r²SCAN+rVV10 predicts that orthorhombic Bi3S6Si [Cmc21] (remark: has imaginary modes; without LO-TO splitting) has a highest Γ-point phonon frequency of 519 cm-1.